Computed values

tetragonal NaRbF$_2$ [P4/mmm, #123] by GGA-PBEsol (remark: doubtful: the cell and its end members may not have kept one structure) → energy of mixing from NaF and RbF in the Fm-3m structure 138.4 meV/atom